First-principles data

compound & symmetry & system & method & remark & formation energy per atom [eV atom⁻¹] & experiment \\
\hline
BaAgCuSe2 & Cmme & - & BEEF-vdW & - & -0.89 & - \\
Co₂WVGe₂ & Pmn2₁ & - & r2SCAN meta-GGA & - & -0.09 & - \\
Rh₂LaSbAs & P4/nmm & - & PET-OMat-S (machine-learned potential) & - & -0.93 & - \\
Ni₂MoSi₃ & Pmc2₁ & - & r2SCAN meta-GGA & - & -0.45 & - \\
Sn₂PbSrO₆ & I4̄2m & - & HSE06 hybrid DFT & - & -1.86 & - \\
SnCu₂Cl₆ & R3 & 2D form, 1 layer thick & SevenNet-l3i5+D3(BJ) (machine-learned potential) & - & -0.74 & - \\
Rh₃PdCa₂Ge₂P₂ & C2 & - & BEEF-vdW & - & -0.81 & - \\
MoZrGe & Pnma & - & r2SCAN meta-GGA & - & -0.65 & - \\
AlInS₃ & C2/m & - & rVV10 & - & -0.87 & - \\
Bi₂BaO₄ & R3̄m & 2D form, 1 layer thick & rVV10 & - & -1.75 & - \\
In3Al2NP4 & Cm & - & r2SCAN+rVV10 & - & -0.46 & - \\
Gd2Pd6In & P-3m1 & - & r2SCAN meta-GGA & - & -0.74 & - \\
CuAl2Se3I & Cm & - & r2SCAN+D3(BJ)-ATM & - & -0.84 & - \\
ordered TlO₃Br₀.₅Cl₀.₅ & R3m & - & MACE-MPA-0 (machine-learned potential) & doubtful: it relaxed to a cell whose proportions differ from the given one's by over 8% & -0.46 & - \\
ordered TiPtS₁.₅Se₂.₅ & Pm & - & optB86b-vdW & doubtful: it includes the strain energy of another functional's geometry & -0.82 & - \\
CaCO₃ & P1̄ & - & HSE06 hybrid DFT & - & -2.35 & CaCO3 (R-3c): formation enthalpy -1207.6 kJ/mol (298 K) \\